{"formula": "the gas-phase ion-pair formation e⁻ + HfCp2F → HfCp2⁺ + F⁻ + e⁻", "xc": "B2GP-PLYP-D3(BJ)//ωB97X-D3(BJ)", "remark": "not checked against measurements", "thermochemical threshold energy at 0 K [eV]": 8.78}
{"formula": "the gas-phase ion-pair formation e⁻ + SiH3(iBu) → SiH2(iBu)⁺ + H⁻ + e⁻", "xc": "ωB97M-V//ωB97X-D3(BJ)", "remark": "not checked against measurements", "thermochemical threshold energy at 0 K [eV]": 9.82}
{"formula": "Sr⁺ + I + 2e⁻ channel of gas-phase SrI electron ionization", "xc": "B2GP-PLYP-D3(BJ)//ωB97X-D3(BJ)", "remark": "not checked against measurements; the neutral has a lower form", "thermochemical threshold energy at 0 K [eV]": 8.71}
{"formula": "the gas-phase dissociative ionization e⁻ + InCl(OH2) → In(OH2)⁺ + Cl + 2 e⁻", "xc": "r2SCAN-D4//ωB97X-D3(BJ)", "remark": "not checked against measurements", "thermochemical threshold energy at 0 K [eV]": 9.81}